Calculated properties

compound & case & theory & remark & result \\
\hline
non-crystalline InGaZnO4 & O atom (neighbours Ga at 1.85 Å (which has 4 O), Zn at 1.99 Å (4 O), Zn at 2.00 Å (4 O), In at 2.44 Å (5 O); 1.94 Å from the defect) at an O vacancy (charge +2; the missing O was bonded to 1 In and 2 Zn; nearest metals Zn at 2.0 Å, In at 2.2 Å, Zn at 2.4 Å, Ga at 2.7 Å and Ga at 2.7 Å), broadened by 1 eV, energy scale aligned to the experimental peak of ZnO & LAK with a full core hole on r2SCAN geometries & not checked against measurements; a learned potential made the glass & σ_peak (O K-edge absorption, 1st of 2 peaks) 1.07 Mb; absolute height of the 2nd of 2 peaks in the oxygen K-edge absorption spectrum 0.57 Mb \\
amorphous In-Ga oxide (In:Ga = 2:1) & O atom (neighbours Ga at 1.91 Å (which has 4 O), Ga at 1.92 Å (4 O), In at 2.24 Å (6 O), In at 2.26 Å (6 O)), defect-free, quenched sample 1, 1 eV broadening, energy scale calibrated to ZnO's measured peak & r2SCAN with half a core hole & not checked against measurements; a learned potential made the glass & σ_peak (O K-edge absorption, 1st of 3 peaks) 1.19 Mb; absolute height of the 2nd of 3 peaks in the oxygen K-edge absorption spectrum 1.12 Mb; O K-edge XAS peak height (absolute cross section, 3rd of 3 peaks) 0.47 Mb \\
a-InZnO (In:Zn = 2:1) & O atom (neighbours Zn at 1.97 Å (which has 4 O), In at 2.20 Å (5 O), In at 2.27 Å (7 O), In at 2.37 Å (6 O); 2.76 Å from the defect) at an O vacancy (charge +2; the missing O was bonded to 3 In; nearest metals In at 2.1 Å, In at 2.6 Å, In at 3.4 Å, In at 3.5 Å and In at 3.5 Å), broadened by 1 eV, energy scale aligned to the experimental peak of ZnO & r2SCAN with half a core hole & not checked against measurements; a learned potential made the glass & σ_peak (O K-edge absorption, 1st of 3 peaks) 1.35 Mb; absolute height of the 2nd of 3 peaks in the oxygen K-edge absorption spectrum 0.90 Mb; O K-edge XAS peak height (absolute cross section, 3rd of 3 peaks) 0.41 Mb \\